DFT results

Formula & Space group & Method & Calculated least direct gap [eV] \\
\hline
RbTl2MoCl8 & P2/m & DFT-HSE06 & 0.72 \\